Calculated properties

crystal	method	result
a-Ti0.50Si0.50/Si (wide contact sample 1, dopant: As_Si, plane 5, site 7, NN: 4 Si)	a tunnelling model on HSE06 + SOC	common logarithm of the specific contact resistance ρc in Ω·cm² -9.47
Sn_Ge in layer 1 of the a-Ti0.50(Si,Ge)0.50/Si0.5Ge0.5 interface (wide sample 5, site 4, neighbors: 2 Ti + 2 Si)	HSE06 + SOC	impurity segregation energy from the bulk -0.424 eV; electron Schottky barrier shift ΔφBn -0.0246 eV
Sn substituting for Si in plane 2 (site 1, 4 Si neighbors) at the a-Pt0.50Si0.50/Si interface, sample 2	r²SCAN	volume change on adding the dopant 7.24 Å3; remaining energy difference once the dopant is removed 0.00048 eV; magnitude of the residual volume change after removing the dopant 0.23 Å3
B_Si at the a-Co0.50Si0.50/Si contact (sample 4, plane 1, site 3, neighbours: 3 Co, 2 Si)	PET-MAD (a learned potential, unrelaxed)	impurity segregation energy from the bulk 0.166 eV
In_Si at the a-Ti0.50Si0.50/Si contact (sample 10, plane 1, site 1, neighbours: 1 Ti, 4 Si)	HSE06 + SOC	impurity segregation energy from the bulk -1.02 eV; electron Schottky barrier shift ΔφBn 0.0749 eV
Se for Ge in the film (site 1, with 4 Ti, 2 Ge and 1 Si as neighbours) at a contact of amorphous Ti0.50(Si,Ge)0.50 on Si0.5Ge0.5, sample 22	r²SCAN	volume change on adding the dopant 3.45 Å3; remaining energy difference once the dopant is removed 0.0017 eV; magnitude of the residual volume change after removing the dopant 0.19 Å3
oxygen on a -4.8% strained iridium (111) surface with a layer of osmium just beneath the top atomic layer	BEEF-vdW (Quantum ESPRESSO)	O adsorption energy at 1/4 ML coverage -1.20 eV; differential O chemisorption energy (1/4 → 1/2 ML) -0.594 eV; Φ(1/4 ML) − Φ(clean) 0.68 eV; surface-normal vibrational wavenumber of O at 1/4 ML 501 cm⁻¹
Σ27(115) boundary of Ir co-doped with S (interstitial site 1) and H (interstitial site 3)	PET-MAD (a learned potential)	GB segregation energy E_seg per defect -1.46 eV; grain boundary energy 0.269 J m-2; excess free volume 0.714 angstrom